First-principles data

When a neutral Hf vacancy (site 3 of 3) in Hf6TiC7 [R-3m, No. 166] (supercell size: 42 atoms, reference: pure elements) is calculated with GGA-PBEsol (remark: doubtful: it relaxed to a cell whose proportions differ from the given one's by over 8%), the formation enthalpy is 9.86 eV.
When LaTaN2O [Pmc2_1, No. 26] is calculated with optB88-vdW (remark: doubtful: it includes the strain energy of another functional's geometry), the E_form is -2.43 eV per atom.
When RuZn4Cd2 [I4/mmm, No. 139] is calculated with GGA-PBEsol, the polycrystalline longitudinal sound velocity is 4.521 km s⁻¹, the polycrystalline transverse sound velocity is 2.384 km s⁻¹ and the elastic Debye temperature θ_D is 311.5 K.
When a substitutional Sb impurity at the Bi site in Ba4PBiO [I4mm, No. 107] (site fraction 1/5) is calculated with GGA-PBEsol, the substitutional energy is -0.23 eV.
When a (101) slab of Fe2CoB2 [P4/mbm, No. 127] (6.3 Å thick film) is calculated with GGA-PBEsol, the average nearest-neighbor distance ⟨d_NN⟩ is 1.969 Å, the film thickness measured between the outermost atomic centers is 5.628 Å and the shortest interatomic contact is 1.787 Å.
When a substitutional Pb impurity at the Ru site in RuAl2 [I4/mmm, No. 139] (doped with 4.17% lead) is calculated with r²SCAN (remark: doubtful: the moment doesn't fit the electron count, so bands are partly filled on this k-mesh), the calculated occupied-unoccupied gap is 0.000 eV.
When a neutral B interstitial in CrB2 [P63/mmc] (48-atom cell) is calculated with r2SCAN+rVV10, the density of states within about 0.4 eV of the Fermi energy is 0.303 states/eV per atom.
When HfPdCu [P4/mmm, No. 123] is calculated with r2SCAN+SOC, the density of states within about 0.2 eV of the Fermi energy is 0.410 states/eV per atom.
We ran r2SCAN+D3(BJ) on a (11-20) slab of Zr4ZnInC2 [P-6m2, No. 187] (8.3 Å thick film) and found that its surface energy per unit area is 2.11 J/m^2.
We ran r²SCAN on a neutral Ga vacancy (5-fold site) in YCu2Ga2 [P4/nmm, No. 129] (30-atom supercell) and found that its density of states within about 0.4 eV of the Fermi energy is 0.480 states/eV per atom.
When a substitutional Pb impurity at the Ge site (site 1 of 2) in Pd2Ge [P31m, No. 157] (site fraction 1/9) is calculated with GGA-PBEsol, the substitutional energy is 1.89 eV.
We ran HSE06+D3(BJ) on BaSb2O4 [C2/m, No. 12] and found that its calculated E_gap is 4.07 eV.
When Y3RhPd2Sn3 [P-62m, No. 189] is calculated with HSE, the density of states within about 0.2 eV of the Fermi energy is 0.347 states/eV per atom.
We ran r2SCAN+D3(BJ) on the (0001) surface of Sn2Se3 [R-3c] (9.7 Å film) and found that its E_vac − E_F is 4.78 eV.
We ran r2SCAN+SOC on a (110) slab of Ta2Mo [I4/mmm, No. 139] (4.5 Å thick film) (remark: doubtful) and found that its density of states within about 0.2 eV of the Fermi energy is 1.114 states/eV per atom.
When P substituting for As (site 4 of 4) in Zr7As4 [P-1] (1 in 16) is calculated with GGA-PBEsol, the density of states within about 0.4 eV of the Fermi energy is 0.705 states/eV per atom.
When the (001) surface of ScGe [I41/amd] (10.0 Å film) is calculated with HISS, the calculated E_gap is 0.00 eV.
When La6Rh10Pt2Ga3As9 [P2, No. 3] (distant dopant pair) is calculated with optB88-vdW (remark: doubtful: it includes the strain energy of another functional's geometry), the pair association energy (negative favors association) is -0.402 eV.
When CaPdAuGa2 [P4/nmm, No. 129] is calculated with MS0, the density of states within about 0.2 eV of the Fermi energy is 0.432 states/eV per atom.
We ran HISS on a (010)-oriented slab of Ti2Al (film thickness ~9 Å) and found that its calculated E_gap is 0.00 eV.
When a substitutional Au impurity at the Ge site in chalcopyrite zinc germanium diarsenide [I-42d, No. 122] (site fraction 1/8) is calculated with r²SCAN, the calculated occupied-unoccupied gap is 0.000 eV.
When a substitutional Cu impurity at the Pt site in Mg4Pt2PdAu [R-3m, No. 166] (site fraction 1/8) is calculated with GGA-PBEsol, the density of states within about 0.4 eV of the Fermi energy is 0.333 states/eV per atom.
We ran HSE on a substitutional S impurity at the Se site (site 1 of 3) in wurtz-stannite MgCu2SiSe4 (site fraction 1/16) and found that its calculated widest band gap in the vicinity of the Fermi level is 2.165 eV and its calculated occupied-unoccupied gap is 2.165 eV.
We ran r2SCAN+rVV10 on a (11-20) slab of ordered In0.75Al0.25As [P3m1, No. 156] (10.5 Å thick film) and found that its CBM depth below vacuum is 3.96 eV.
When ScPdCuSn [F-43m, No. 216] is calculated with GGA-PBEsol, the bulk elastic modulus is 128 GPa.
We ran r²SCAN on a neutral O vacancy in TlIO4 (thallium(I) periodate) [I4_1/a, No. 88] (supercell size: 24 atoms, reference: pure elements) and found that its formation enthalpy is -0.22 eV.
We ran GGA-PBEsol on a (110)-oriented slab of NbRhAl2 (~8 Å thick, indexed on the ordered crystal's axes, outermost Al replaced by Cu) and found that its average nearest-neighbor distance ⟨d_NN⟩ is 2.539 Å, its z_max − z_min of the atomic positions is 6.010 Å and its nearest-neighbor distance between a substituted site and the rest of the film is 2.570 Å.
We ran HSEsol on Nb2TiSnS4Se4 [C2/m, No. 12] and found that its calculated E_gap is 0.00 eV.
When Sc3RuPd2 [P4/mmm, No. 123] is calculated with r²SCAN, the unit cell dimension a is 3.251 Å and the unit-cell edge length c is 9.865 Å.
We ran HISS on a (100) slab of BaMnRhP2 [I-4m2, No. 119] (5.9 Å thick film) (remark: doubtful: it includes the strain energy of another functional's geometry) and found that its surface energy per unit area is 0.13 J/m^2.
When a (10-10) slab of ScNiSn [P-62m, No. 189] (12.3 Å thick film) is calculated with r²SCAN, the surface energy per unit area is 1.59 J/m^2.
When the (11-20) surface of MnCuGa [P-6m2] (6.1 Å film) is calculated with r²SCAN (remark: doubtful: it includes the strain energy of another functional's geometry), the surface energy per unit area is 1.42 J/m^2.